1. CaZrTi2O7 (calcium zirconium titanium oxide) (C2, No. 5): r2SCAN-L formation energy from the elements -3.37 eV per atom [experiment: CaZrTi2O7 (zirconolite, C2/c): formation enthalpy = -3713.8 kJ/mol (298.15 K, oxide melt solution calorimetry)]